At the PET-OMat-S (machine-learned potential) level, GaHf2N (space group P6_3/mmc) shows a formation energy of -1.2 eV/atom.
According to r2SCAN+D4, GaAlBaO4 (space group Cc) has a formation energy of -2.9 eV/atom.
At the TPSS level, AgMg3Ba2 (space group R-3m) (remark: doubtful: it includes the strain energy of another functional's geometry) shows a formation energy of -0.1 eV/atom.
At the WC level, Ni2BaSi2N (space group I4/mmm) shows a formation energy of -0.7 eV/atom.
According to r²SCAN, MgSe (space group P42/mnm) has a formation energy of -1.4 eV/atom. Experimentally, MgSe (phase not stated) has a formation enthalpy of -272.9 kJ/mol.
At the HSE06 level, MgCd4S5 (space group I-4) (remark: doubtful: it includes the strain energy of another functional's geometry) shows a formation energy of -0.9 eV/atom.
At the MS-PBEl level, CuInLa2Si2 (space group P-6m2) shows a formation energy of -0.5 eV/atom.
At the GGA-PBEsol level, CaSr2Se3 (space group P-3m1) shows a formation energy of -2.1 eV/atom.
At the PET-MAD-S 1.6 (machine-learned potential) level, AgAl3Sc2Se8 (space group Imm2) shows a formation energy of -1.2 eV/atom.
At the LAK level, ZrNi2Si2 (space group I4/mmm) (remark: doubtful: it includes the strain energy of another functional's geometry) shows a formation energy of -0.7 eV/atom.
At the WC level, SnCuYS3 (space group Ama2) (remark: doubtful: it includes the strain energy of another functional's geometry) shows a formation energy of -1.1 eV/atom.
At the r²SCAN level, InCd2NaSe2S2 (space group Fmm2) shows a formation energy of -0.9 eV/atom.
According to LDA, Pd2Sc (space group Fddd) has a formation energy of -0.9 eV/atom.
According to PET-OMAD-S (machine-learned potential), AgCu3KCs3 (space group Pmm2) has a formation energy of 0.3 eV/atom.
According to r²SCAN, ordered Sn0.25Si0.25Ge0.5 (space group C2/m) has a formation energy of 0.1 eV/atom.
According to HSE06, NaSbTe2 (space group R-3m) has a formation energy of -0.5 eV/atom.